r2SCAN on HSE06 geometries gives Sr on Hf's site next to a vacancy of O in monoclinic HfO2 (P21/c) (charge +1, spin 1/2, on the O site with 3 Hf at a mean 2.08 Å, about C1 symmetry, nucleus: Hf with 7 O at 2.02 to 2.26 Å, 4.19 Å from the atom with the most spin) (remark: this charge is never the stable one; the isotropic part lacks core polarization) an isotropic ¹⁷⁷Hf hyperfine coupling a of 0.81 MHz and an axial ¹⁷⁷Hf hyperfine coupling b (A∥ = a + 2b) of 1.20 MHz.